First-principles data

r2SCAN run on near-interface O vacancy in Si4O5N2/Si(001), 0.3 Å into the amorphous Si4O5N2 from interface 1, total charge 0, reaction: Si-Si + H2O → Si-OH + H-Si (remark: one path at one site in one model; an end point may not be fully relaxed; more than one step, with one saddle converged; the path dips below its end; not checked against measurements) finished: barrier height for the reverse reaction = 0.85 eV
ωB97M-V/SMD//B3LYP-D4 run on aqueous cleavage of the Si-O bond of Si(OH)2F-OSi(OH)3 (a cluster model of SiO2) by water (helped by NH4⁺), associative attack at 1 molar etchant, with 3 more water molecules included explicitly (remark: this method missed its lab check) finished: free energy of adduct intermediate IM3 with respect to the isolated reactants at 25 °C = 56.6 kJ mol⁻¹, relative Gibbs energy of the post-reaction complex (25 °C, separated reactants as zero) = 29.8 kJ mol⁻¹
optB88-vdW//r2SCAN+rVV10 run on amorphous MoO3 with 4.1 OH per nm² (a model of molybdenum's native oxide), inhibitor layer of acetic acid (bound by AcOH + OH* → C2H3O2* + H2O), 1.46 nm² cell (remark: r2SCAN+rVV10 missed its lab check on layers' densities and losses; one patch of a glass that a learned potential made) finished: reaction energy per newly adsorbed molecule as the surface density rises from 0 to 0.7 molecules/nm² = -0.16 eV, reaction energy per newly adsorbed molecule as the surface density rises from 0.7 to 1.4 molecules/nm² = -0.23 eV, reaction energy per newly adsorbed molecule as the surface density rises from 1.4 to 2 molecules/nm² = 0.42 eV, reaction energy per newly adsorbed molecule as the surface density rises from 2 to 2.7 molecules/nm² = 0.30 eV, reaction energy per newly adsorbed molecule as the surface density rises from 2.7 to 3.4 molecules/nm² = -0.26 eV
RPBE//r2SCAN+rVV10 run on amorphous SiO2 with 1.4 free OH groups per square nanometre, reaction Si* + TiF4(g) → [1 Ti in Si's place]* + SiF4(g) at a top Si atom (originally bonded to 4 O), surface area of 1.45 nm² per cell (remark: not checked against measurements; one patch of a glass that a learned potential made; the site is in a strained three-membered ring; the surface is metastable, as it has a lower form) finished: energy change of the conversion reaction = -0.06 eV
r2SCAN+rVV10 run on SiH2 on clean monoclinic HfO2(-111), not dissociated, surface concentration 0.76E14 cm-2 (remark: a bond of the surface opens) finished: closest bonding distance of adsorbate Si to surface Hf = 3.18 angstrom, closest bonding distance of adsorbate H to surface Hf = 2.17 angstrom, closest bonding distance of adsorbate Si to surface O = 1.62 angstrom, largest change in Si-H bond length on adsorption = -0.046 angstrom
optB88-vdW//rev-vdW-DF2 run on the reaction CH2NH2* → CHNH2* + H* on Si-terminated C49-TiSi2(021) (axes a < c < b) (remark: the same calculation in rev-vdW-DF2 missed its lab check) finished: transition-state energy relative to the adsorbed reactant = 1.40 eV
ωB97M-V//ωB97X-D3(BJ) run on gas-phase dissociation SiMeCl2⁻ → SiMeCl⁻ + Cl (remark: not checked against measurements) finished: D(0 K) = 4.81 eV
PBE0-D3(BJ) on r2SCAN+rVV10 geometries run on amorphous MgAl2O4 network, reaction Al-O + H2O → Al-OH + H-O of one molecule with one Al-O bond, one typical site, d(Al–O) = 1.91 Å, ∠Al–O–X = 91°, 95° and 166° to this bond, attacked Al coordination 6 O, leaving O coordination 3 Al + 1 Mg (remark: barely checked against measurements; a learned potential made the glass; other bonds change too; probably about 0.2 eV too low, to judge by coupled cluster on molecules; the search is unsure in glasses with a metal) finished: barrier height ΔE‡ relative to the infinitely separated molecule and glass = 2.04 eV
RPBE run on the Σ19 (116)[1-10] symmetric tilt grain boundary in fcc Cu (remark: the same calculation in r2SCAN missed its lab check; a lower structure may exist; may depend on the cell's size) finished: grain-boundary energy, γ_GB = 0.617 J m⁻²
B2GP-PLYP-D3(BJ)//ωB97X-D3(BJ) run on reaction ZnCl(NC4H8)(g) + e⁻ → Zn(NC4H8)⁻(g) + Cl(g), ligand: pyrrolidino (remark: not checked against measurements) finished: E_th (thermochemical, 0 K) = 3.16 eV
r2SCAN on HSE06 geometries run on alpha-Al2O3 in No. 167, aluminum vacancy, charge +2, spin 3/2, about C1 symmetry, nucleus: O with 4 Al at 1.88 to 2.04 Å, 5.12 Å from the atom with the most spin (remark: a lower, rearranged state exists; the state is in doubt; the sign means little, as η is near 1) finished: electric quadrupole interaction constant eQV_zz/h of O-17 = -1.40 MHz
ωB97M-V/SMD//B3LYP-D4 run on the second transition state in the aqueous cleavage of the Si-Cl bond of SiCl3-Cl by F⁻, 3 further explicit waters, etchant at 1 mol/L, associative path; at this point: Si-Cl breaks finished: Si-Cl WBO (bond to leaving group) = 0.26, intrinsic atomic orbital partial charge on the central silicon atom = 1.37 e, IAO charge q(Cl) of the leaving atom = -0.67 e
PBE0-D3(BJ)//ωB97X-D3(BJ) run on SiI(g) + e⁻ → Si⁻(g) + I(g) (remark: not checked against measurements) finished: E_th (thermochemical, 0 K) = 1.69 eV
HISS run on stack of pseudomorphic GaP on Si(001), interface ID: 2 (remark: the same calculation in HSE06 missed its lab check) finished: valence band offset (VBM of Si less that of GaP) = 0.78 eV
optB88-vdW//r2SCAN+rVV10 run on clean Co(0001), reaction [C2H5O]* + HfCl4 → Cl* + [C2H5O]HfCl3 at a full inhibitor layer of ethanol (bound by EtOH → C2H5O* + ½ H2; 5.4 per nm²), A = 1.47 nm² per cell (remark: not checked against measurements) finished: E(adsorbed products) − E(separated reactants) = -1.05 eV, overall energy change of reaction from isolated reactants to isolated products = -0.32 eV
B2GP-PLYP-D3(BJ)//ωB97X-D3(BJ) run on e + AlH(NiPr2) → NiPr2 + AlH+ + 2e (dissociative ionization, gas phase) (remark: not checked against measurements) finished: E_th (thermochemical, 0 K) = 10.59 eV